Calculated properties

According to rVV10, PdPtTe4O10 (P-1) has a lowest zone-centre optic mode frequency (negative when imaginary) of 66.49 cm^-1.
At the PET-OMat-S (machine-learned potential) level, LiMnOS (P3m1) shows a lowest zone-centre optic mode frequency (negative when imaginary) of -73.75 cm^-1.
At the SevenNet-l3i5 (machine-learned potential) level, anatase TiO2 (I4_1/amd) (under biaxial strain of -3% in the (100) plane) shows a lowest zone-centre optic mode frequency (negative when imaginary) of 46.81 cm^-1.
According to DFT-PBEsol, AlCu (P4/mmm) (-0.75% axial strain in the [110] direction) has a lowest zone-centre optic mode frequency (negative when imaginary) of 223.7 cm^-1.
At the DFT-PBEsol level, GaAlNP (P3m1) (-2.4% axial strain in the [11-20] direction) shows a lowest zone-centre optic mode frequency (negative when imaginary) of 107.2 cm^-1.
According to PET-OMAD-S+D3(BJ) (machine-learned potential), ZnGeN2 (R3m) (+2% uniaxial strain along [0001], other dimensions held) has a lowest zone-centre optic mode frequency (negative when imaginary) of 115.8 cm^-1.
At the PET-MAD-S 1.6 (machine-learned potential) level, AgInSn (F-43m) shows a lowest zone-centre optic mode frequency (negative when imaginary) of 60.43 cm^-1.
Experimentally, PbTiO3 (P4mm) has an electronic permittivity of 7 (300 K). According to DFT-PBE, cubic PbTiO3 (Pm-3m) (started as Pm-3m) has a lowest zone-centre optic mode frequency (negative when imaginary) of -181.3 cm^-1 and a mean electronic dielectric constant ε_∞ of 8.534.
According to MACE-MPA-0 (machine-learned potential), Cd2ZnTe3 (Imm2) has a lowest zone-centre optic mode frequency (negative when imaginary) of 36.05 cm^-1.
According to DFT (LDA), Zn4Se3Te (Cm) has a lowest zone-centre optic mode frequency (negative when imaginary) of 49.25 cm^-1.
According to Tersoff (force field), Ge3Si7 (R3m) has a lowest zone-centre optic mode frequency (negative when imaginary) of 74.89 cm^-1.
At the DFT-PBE level, WMoO6 (P4mm) (at 3 GPa) shows a lowest zone-centre optic mode frequency (negative when imaginary) of -680.6 cm^-1.
At the MACE-MPA-0 (machine-learned potential) level, PbSi2N4 (Cc) shows a lowest zone-centre optic mode frequency (negative when imaginary) of 61.38 cm^-1.
According to SevenNet-l3i5 (machine-learned potential), NaScSn2O6 (I-42m) has a lowest zone-centre optic mode frequency (negative when imaginary) of -241.6 cm^-1.
According to MACE-MPA-0 (machine-learned potential), Sc2TlP3 (P-6m2) has a lowest zone-centre optic mode frequency (negative when imaginary) of 58.21 cm^-1.
As measured, unstrained CeO2 (Fm-3m) has a refractive index of 2.4. As measured, unstrained CeO2 (fluorite, Fm-3m) has an electronic permittivity of 5.31. At the DFT-PBEsol level, ceria (CeO2) (Fm-3m) (+2% biaxial strain in the (111) plane, other dimensions held) shows a lowest zone-centre optic mode frequency (negative when imaginary) of 243.6 cm^-1, a mean electronic dielectric constant ε_∞ of 7.988 and a mean long-wavelength refractive index of 2.826.
At the PBE+U level, a 2D form of NiCl2 shows a lowest zone-centre optic mode frequency (negative when imaginary) of 152.3 cm^-1.
At the PBE+D3(BJ) level, PbSiAs2 (R3m) (under biaxial strain of -1.5% in the (0001) plane) shows a lowest zone-centre optic mode frequency (negative when imaginary) of 38.96 cm^-1.
According to rigid-ion Morse (force field), Zr3Ti2O10 (I4/mmm) has a lowest zone-centre optic mode frequency (negative when imaginary) of -131.0 cm^-1.
At the DFT-PBE level, Ga2AlPAs2 (Imm2) (under biaxial strain of +0.5% in the (001) plane) shows a lowest zone-centre optic mode frequency (negative when imaginary) of 76.90 cm^-1.
According to PET-MAD-S 1.6 (machine-learned potential), SbTaC2 (P3m1) has a lowest zone-centre optic mode frequency (negative when imaginary) of 35.95 cm^-1.
At the DFT (LDA) level, Al2NP (P-4m2) (fixed Ga2NP cell) shows a lowest zone-centre optic mode frequency (negative when imaginary) of 213.5 cm^-1.
According to MEAM (force field), MnFe2 (P-3m1) (under biaxial strain of -1.5% in the (0001) plane) has a lowest zone-centre optic mode frequency (negative when imaginary) of 86.84 cm^-1.
According to DFT-PBEsol, a sheet of HfSSe (+1.6% uniaxial strain along a shortest lattice vector) has a lowest zone-centre optic mode frequency (negative when imaginary) of 105.8 cm^-1.